Computed values

Q: What does MACE-MPA-0 (machine-learned potential) give for Ag$_{3}$Pt (No. 221)?
A: The isotropic shear modulus μ (Hill approximation) is 38.65 GPa, the Hill-averaged Young's modulus is 104.2 GPa, the C$_{11}$ is 143.8 GPa, the C$_{12}$ is 98.60 GPa, the C$_{44}$ is 55.35 GPa and the VRH Poisson's ratio is 0.347.

Task: estimate the MACE-MPA-0 (machine-learned potential) result for Na$_{3}$Cs$_{3}$As$_{2}$ (No. 156).
Answer: isotropic shear modulus μ (Hill approximation) 5.76 GPa, Hill-averaged Young's modulus 14.13 GPa, C$_{11}$ 26.01 GPa, C$_{12}$ 8.12 GPa, C$_{13}$ 4.87 GPa and C$_{33}$ 6.94 GPa

Task: estimate the PBEsol result for Ni$_{2}$Pd$_{2}$TiZr$_{2}$As$_{4}$ (No. 6).
Answer: isotropic shear modulus μ (Hill approximation) 67.76 GPa, Hill-averaged Young's modulus 176.2 GPa, VRH Poisson's ratio 0.300, aggregate compressional wave velocity V$_{P}$ 5.449 km s⁻¹, transverse wave speed c$_{T}$ in a polycrystalline solid 2.910 km s⁻¹ and Debye characteristic temperature from elastic data 382.3 K

Task: estimate the SevenNet-l3i5 (machine-learned potential) result for CrRu4 (I4/m).
Answer: isotropic shear modulus μ (Hill approximation) 91.55 GPa, Hill-averaged Young's modulus 248.8 GPa, C$_{11}$ 393.9 GPa, C$_{12}$ 236.7 GPa, C$_{13}$ 259.2 GPa and C$_{33}$ 353.6 GPa

Q: What does PET-MAD-S 1.6 (machine-learned potential) give for IrAsTe (No. 29)?
A: The isotropic shear modulus μ (Hill approximation) is 80.11 GPa, the Hill-averaged Young's modulus is 200.3 GPa, the VRH Poisson's ratio is 0.251, the aggregate compressional wave velocity V$_{P}$ is 4.693 km s⁻¹, the transverse wave speed c$_{T}$ in a polycrystalline solid is 2.708 km s⁻¹ and the Debye characteristic temperature from elastic data is 329.7 K.

Task: estimate the SevenNet-l3i5 (machine-learned potential) result for BaLaTi2C5 (P4/mmm).
Answer: isotropic shear modulus μ (Hill approximation) 42.70 GPa, Hill-averaged Young's modulus 116.9 GPa, C$_{11}$ 281.5 GPa, C$_{12}$ 127.1 GPa, C$_{13}$ 109.8 GPa and C$_{33}$ 153.6 GPa

Task: estimate the SevenNet-0 (machine-learned potential) result for Sn$_{2}$NiCu$_{4}$Au (No. 38).
Answer: isotropic shear modulus μ (Hill approximation) 19.66 GPa, Hill-averaged Young's modulus 56.04 GPa, VRH Poisson's ratio 0.425, aggregate compressional wave velocity V$_{P}$ 3.821 km s⁻¹, transverse wave speed c$_{T}$ in a polycrystalline solid 1.380 km s⁻¹ and Debye characteristic temperature from elastic data 189.1 K

Task: estimate the MACE-MPA-0 (machine-learned potential) result for NiRu$_{2}$Hf$_{3}$ (No. 139) (ordering with I4/mmm symmetry, 67% of pairs unlike).
Answer: isotropic shear modulus μ (Hill approximation) 58.06 GPa, Hill-averaged Young's modulus 156.6 GPa, Γ-point frequency of the computational cell's topmost phonon branch 184.0 cm-1, energy relative to the ordered P4/mmm structure 25.46 meV per atom, VRH Poisson's ratio 0.348 and aggregate compressional wave velocity V$_{P}$ 4.353 km s⁻¹

Task: estimate the r2SCAN result for NiCs$_{2}$TeO$_{6}$ (No. 164).
Answer: isotropic shear modulus μ (Hill approximation) 17.98 GPa, Hill-averaged Young's modulus 46.73 GPa, C$_{11}$ 47.19 GPa, C$_{12}$ 22.24 GPa and C$_{13}$ 8.20 GPa

Q: What does PET-OMat-S (machine-learned potential) give for RbTlZn2Bi2 (P-3m1)?
A: The isotropic shear modulus μ (Hill approximation) is 12.66 GPa, the Hill-averaged Young's modulus is 31.66 GPa, the C$_{11}$ is 54.92 GPa, the C$_{12}$ is 21.72 GPa, the C$_{13}$ is 9.90 GPa and the C$_{33}$ is 21.86 GPa.

Task: estimate the PBEsol result for Al$_{2}$InSb$_{3}$ (No. 44).
Answer: isotropic shear modulus μ (Hill approximation) 25.97 GPa, Hill-averaged Young's modulus 66.40 GPa, VRH Poisson's ratio 0.279, empirically estimated Vickers hardness 3.921 GPa and aggregate compressional wave velocity V$_{P}$ 4.209 km s⁻¹

Task: estimate the PET-MAD-S 1.6 (machine-learned potential) result for BiNa$_{2}$Rb (No. 59) (remark: doubtful: it relaxed to a cell whose proportions differ from the given one's by over 8%).
Answer: isotropic shear modulus μ (Hill approximation) 6.85 GPa, Hill-averaged Young's modulus 17.02 GPa, VRH Poisson's ratio 0.243, aggregate compressional wave velocity V$_{P}$ 2.314 km s⁻¹, transverse wave speed c$_{T}$ in a polycrystalline solid 1.349 km s⁻¹ and Debye characteristic temperature from elastic data 133.1 K